Calculated properties

Ba2Se5S (C2) / HSE06 (remark: doubtful: it includes the strain energy of another functional's geometry) / mixing energy relative to BaS3 and BaSe3 in the Aea2 structure: 22.51 meV/atom